Q: What does optB88-vdW//r2SCAN+rVV10 give for (cyclopentadienyl)tris(dimethylamido)hafnium adsorbed on a full inhibitor layer of benzotriazole (bound by benzotriazole + NH2* → C6H4N3* + NH3; 3.4 per nm²) on a-Si3N4 slab terminated by NH2 (4.3 nm⁻²) and NH (4.3 nm⁻²) (in-plane cell area 1.16 nm²) (remark: not checked against measurements; one patch of a glass that a learned potential made; the slab has a lower form)?
A: The molecular adsorption energy (negative if bound) is -1.01 eV.

Task: estimate the optB88-vdW//r2SCAN+rVV10 result for H2O adsorbed on a full inhibitor layer of (dimethylamino)trimethylsilane (bound by SiMe3(NMe2) + H* → SiC3H9* + C2H7N; 0.7 per nm²) on methylated amorphous SiO2 as a model for SiOCH, with 2.8 Si–CH3 nm⁻² and 1.4 OH nm⁻² (in-plane cell area 1.45 nm²) (remark: r2SCAN+rVV10 missed its lab check on layers' densities and losses; one patch of a glass that a learned potential made; the slab may have a lower form).
Answer: molecular adsorption energy (negative if bound) -0.35 eV

Q: What does ωB97M-V//r2SCAN+rVV10 give for H2 adsorbed on a full inhibitor layer of trimethoxy(propyl)silane (bound by Si(nPr)(OMe)3 + H* → SiC5H13O2* + CH4O; 2.5 per nm²) on amorphous HfO2 with 6.7 OH per nm² (1.19 nm² cell) (remark: r2SCAN+rVV10 missed its lab check on layers' densities and losses; one patch of a glass that a learned potential made; the reference surface relaxed to a lower form)?
A: The molecular adsorption energy (negative if bound) is -0.06 eV.

Q: What does optB88-vdW//r2SCAN+rVV10 give for HfCl4 adsorbed on a full inhibitor layer of acetic acid (bound by AcOH + OH* → C2H3O2* + H2O; 5.4 per nm²) on amorphous Al2O3 with 7.2 OH per nm² (1.11 nm² cell) (remark: not checked against measurements; includes a rearrangement of the surface; one patch of a glass that a learned potential made; the reference layer relaxed to a lower form; the slab has a lower form)?
A: The molecular adsorption energy (negative if bound) is -1.75 eV.

Q: What does r2SCAN+rVV10 give for HfCl4 adsorbed on a full inhibitor layer of HCOOH (bound by HCOOH → CHO2* + ½ H2; 7.6 per nm²) on bare Ru(0001) surface (in-plane cell area 1.57 nm²) (remark: not checked against measurements)?
A: The molecular adsorption energy (negative if bound) is -1.16 eV.

Q: What does r2SCAN+rVV10 give for hexafluoroacetylacetone (enol) adsorbed on bare W(110) surface (in-plane cell area 1.13 nm²)?
A: The molecular adsorption energy (negative if bound) is -3.76 eV.

Q: What does r2SCAN+rVV10 give for MoO2Cl2 adsorbed on a full inhibitor layer of hexanethiol (bound by HexSH → C6H13* + S* + ½ H2; 2.6 per nm²) on bare Mo(110) surface (in-plane cell area 1.54 nm²) (remark: not checked against measurements; the inhibitors move aside, over an unknown barrier)?
A: The molecular adsorption energy (negative if bound) is -2.51 eV.

Q: What does r2SCAN+rVV10 give for bis(ethylcyclopentadienyl)ruthenium adsorbed on a full inhibitor layer of HCOOH (bound by HCOOH → CHO2* + ½ H2; 5.6 per nm²) on bare TiN(100) (1.78 nm² cell) (remark: not checked against measurements)?
A: The molecular adsorption energy (negative if bound) is -0.85 eV.